{"formula": "CsCd4As3", "sg": "P4/mmm", "case": "(102) surface, ending in Cd over Cd and As, from the bulk band edges", "xc": "r²SCAN+rVV10", "IP [eV]": 4.02}